Computed values

With r2SCAN+rVV10, we obtain for cubic CdSe(110) covered by MgO(100) a W_sep of 0.354 J m-2, a shortest nearest-neighbour distance across the interface of 2.42 Å and an interfacial dipole energy of -0.995 eV.
Calculations on CoNi7Si8 (P-1) with r²SCAN yield a net spin moment of 0.00 μB/atom.